Calculated properties

With r²SCAN+rVV10, we obtain for the reaction Si-H* + ZrCp(NMe2)3 → Si-Zr(C5H5)(NMe2)2* + HNMe2 (ligand exchange on a hydrogen-ended surface) on Si(100)-(2×1):H, one H per surface dimer atom (periodic surface cell, 1.18 nm²) a change in activation energy on including ZPE, with the adsorbed state as the initial state of -0.03 eV, a ZPE correction to the transition state energy, referenced to the separated reactants of -0.02 eV, a zero-point vibrational contribution to ΔE_ads in the pre-reaction state of 0.01 eV and a change in the reaction energy on including ZPE, for separated reactants going to separated products of 0.11 eV.

With r²SCAN+rVV10, we obtain for the etch step *AlBr2 + *Br → AlBr3(g) (the Al is an adatom, and takes Br from the terrace) on Al(111) with 3.6 Br per nm² on its terrace (1.10 nm² cell) a zero-point correction to the activation barrier of -0.01 eV and a zero-point correction to the reaction energy to the separated products of 0.00 eV.

With r²SCAN+rVV10, we obtain for the reaction BH2* → BH* + H* (decomposition of an adsorbed fragment; the group's H moves to a surface Ge atom that is three or more bonds from its site, and its B atom bonds to a surface Ge atom that is two bonds from its site) at the two atoms of one dimer (Ge-BH2 and Ge-H) on otherwise clean germanium (001)-(2×1) surface (periodic surface cell, 2.56 nm²) (remark: the surface rearranged as it relaxed) a zero-point correction to the activation barrier of -0.13 eV.

With r²SCAN+rVV10, we obtain for the etch step *TiF2 + HCl(g) → *TiF2-Cl + H (on 1 F) (HCl splitting its H-Cl bond) on fluorinated anatase TiO2(101), with 5.2 terminal F and 5.2 bridging F per nm² (supercell cross-section 1.16 nm²) a ΔE_ZPE, adsorbed reactant to TS of -0.03 eV, a zero-point energy correction to the TS energy with respect to the isolated reactants of 0.01 eV and a vibrational zero-point correction to ΔE_ads of the unreacted molecule of 0.03 eV.

With r²SCAN+rVV10, we obtain for the etch step (*Ge)(*GeH)(*Si)Si(OH) + H2O(g) → (*Ge)(*Si)Si(OH)2 + *GeH2 (H2O breaking the Si-Ge dimer bond) on Si0.5Ge0.5(100), with OH on each dimer's Si and H on its Ge, on alternate sides of the row (at the Si that starts bonded to O at 1.66, Si at 2.36, Ge at 2.40 and Ge at 2.46 Å, whose 2.46 Å bond breaks, 1.22 nm² cell) (remark: one random arrangement of the alloy) a ΔE_ZPE, adsorbed reactant to TS of -0.03 eV, a zero-point energy correction to the TS energy with respect to the isolated reactants of 0.06 eV, a vibrational zero-point correction to ΔE_ads of the unreacted molecule of 0.08 eV and a zero-point energy difference, product minus isolated reactants of 0.01 eV.

Calculations on the reaction GeH4(g) → GeH3* + H* (dissociative adsorption; GeH3 goes to the Ga atom and H to the N atom) at two bonded surface atoms (bare Ga and bare N) on clean GaN(11-20) (1.14 nm² cell) with r²SCAN+rVV10 yield a change in zero-point energy from the adsorbed initial state to the transition state of -0.08 eV, a ZPE correction to the TS energy (relative to separated reactants) of -0.05 eV, a ΔZPE_ads (pre-reaction state) of 0.03 eV and a zero-point correction to the reaction energy (from the separated reactants to the product) of 0.12 eV.

With r²SCAN+rVV10, we obtain for the etch step *NH + HCl(g) → Cl (on 1 Ti) + *NH-H (HCl splitting its H-Cl bond; once the site has reacted with 1 HCl) on clean (100) surface of TiN (1.16 nm^2 surface supercell) a ZPE(TS) − ZPE(adsorbed state) of -0.05 eV, a ZPE correction to the transition-state energy (vs. separated reactants) of 0.00 eV, a change in zero-point energy on adsorption, before reaction of 0.05 eV and a difference in zero-point vibrational energy between the product and the separated reactants of 0.14 eV.

Calculations on the etch step (*NH)(*O)2SiF + HF(g) + HF(g) → (*NH)(*O)SiF2 + *OH + HF(g) (HF breaking the Si-O back bond, with a second HF as the proton's relay; NH in place of one of the site's O neighbours) on single-silanol-terminated (101) surface of α-cristobalite SiO₂ with a hydroxyl density of 4.9 nm⁻² (supercell cross-section 1.63 nm²) with r²SCAN+rVV10 yield a ΔE_ZPE, adsorbed reactant to TS of 0.00 eV, a zero-point energy correction to the TS energy with respect to the isolated reactants of 0.16 eV, an E_coads(with ZPE) − E_coads(without ZPE) for both molecules before reaction of 0.17 eV and a ZPVE term in ΔEr (sep. reactants → sep. products) of 0.09 eV.

Calculations on the reaction GeH4(g) + H* → GeH3* + H2(g) (exchange with a surface group; the molecule's H atom bonds to the surface group's H atom, and the rest of the molecule stays on the surface) at a surface Al atom on H/AlN(0001) (θ(H) = 3/4, in-plane cell area 1.00 nm²) with r²SCAN+rVV10 yield a change in activation energy on including ZPE, with the adsorbed state as the initial state of -0.05 eV, a ZPE correction to the transition state energy, referenced to the separated reactants of -0.02 eV, a zero-point vibrational contribution to ΔE_ads in the pre-reaction state of 0.03 eV and a change in the reaction energy on including ZPE, for separated reactants going to separated products of -0.09 eV.

Calculations on the reaction N-Ta(NtBu)(NEt2)2* + NH3 → N-Ta(NtBu)(NH2)(NEt2)* + HNEt2 (co-reactant's ligand exchange; following N-H* + Ta(NtBu)(NEt2)3 → N-Ta(NtBu)(NEt2)2* + HNEt2; the grafted Ta is bonded to one NH of the surface) on beta-Si₃N₄ (0001) surface, 6.0 NH₂/nm² + 6.0 NH/nm² (periodic surface cell, 1.50 nm²) with r²SCAN+rVV10 yield a change in activation energy on including ZPE, with the adsorbed state as the initial state of -0.17 eV, a ZPE correction to the transition state energy, referenced to the separated reactants of -0.04 eV, a zero-point vibrational contribution to ΔE_ads in the pre-reaction state of 0.13 eV and a change in the reaction energy on including ZPE, for separated reactants going to separated products of 0.05 eV.

Calculations on the ligand transfer F* + GaCl3 → Cl* + GaFCl2, which hands Cl to a top Hf atom (originally bonded to 5 F and 3 O) on fluorinated monoclinic HfO2(-111), with 18.3 F per nm² (1.31 nm² cell) with r²SCAN+rVV10 (remark: other bonds change too; the starting site has a lower form; the surface is metastable, as it has a lower form) yield a ZPE(TS) − ZPE(adsorbed state) of -0.01 eV, a ZPE correction to the transition-state energy (vs. separated reactants) of 0.02 eV and a zero-point correction to ΔEr, non-interacting reactants to non-interacting products of -0.01 eV.

Calculations on the etch step CH3F(g) → CH3 (on 1 O) + F (on 1 Ti) (CH3F breaking its C-F bond) on pristine tetragonal SrTiO₃(001) with TiO₂ termination (1.21 nm^2 surface supercell) with r²SCAN+rVV10 yield a ZPE(TS) − ZPE(adsorbed state) of -0.07 eV, a ZPE correction to the transition-state energy (vs. separated reactants) of -0.02 eV, a change in zero-point energy on adsorption, before reaction of 0.06 eV and a difference in zero-point vibrational energy between the product and the separated reactants of 0.07 eV.

With r²SCAN+rVV10, we obtain for the reaction O-H* + AlBr3 → O-AlBr2* + HBr (first ligand exchange) on hydroxylated α-Al2O3(0001), with 15.3 bridging OH per nm² (1.37 nm² cell) a change in activation energy on including ZPE, with the adsorbed state as the initial state of -0.16 eV, a ZPE correction to the transition state energy, referenced to the separated reactants of -0.12 eV, a zero-point vibrational contribution to ΔE_ads in the pre-reaction state of 0.03 eV and a change in the reaction energy on including ZPE, for separated reactants going to separated products of -0.14 eV.

Calculations on the reaction SiH4(g) → SiH3* + H* (dissociative adsorption) at the two atoms of one dimer (bare Si and bare Si) on clean Si(001)-(2×1) with a single substitutional As in the top layer, at the nearest equivalent site not directly bonded to the reaction site (periodic surface cell, 2.36 nm²) with r²SCAN+rVV10 yield a change in activation energy on including ZPE, with the adsorbed state as the initial state of -0.01 eV, a ZPE correction to the transition state energy, referenced to the separated reactants of 0.02 eV, a zero-point vibrational contribution to ΔE_ads in the pre-reaction state of 0.04 eV and a zero-point vibrational contribution to the energy of reaction, with the separated reactants as the zero of energy and the product as the final state of 0.06 eV.